Simulation summary

[DFT (PBEsol)] layered hexagonal phase of AlN containing zinc at 25% and tungsten at 8.33% of the cation sites, constrained to stay flat, relaxed lattice parameters and positions (zero stress), one Al32Zn12W4N48 SQS, no configurational averaging (remark: the same calculation in HSE06 missed its lab check; an electronic state is unsure; a structure has almost no gap, so the k-mesh may be too coarse): theoretical band gap (counting any defect levels) = 0.12 eV
[HSE06 on r2SCAN+rVV10 geometries] rs-GaN with 25 cation% Zn and 25 cation% Ti, relaxed lattice parameters and positions (zero stress), one Ga24Zn12Ti12N48 SQS, no configurational averaging (remark: this method missed its lab check): theoretical band gap (counting any defect levels) = 1.98 eV